Simulation summary

## TiFe$_3$Co$_8$Al$_4$ [R$\bar{3}$m]
r2SCAN results
cell volume per atom: 12 Å³/atom

## Cs$_5$MnO$_4$ [P$\bar{1}$]
r2SCAN results
cell volume per atom: 26 Å³/atom

## BaGeTeO6 [P312]
HSE06 results
cell volume per atom: 15 Å³/atom

## Sr$_2$CrWO$_6$ double perovskite [I4/m]
r²SCAN+U+rVV10 results
cell volume per atom: 13 Å³/atom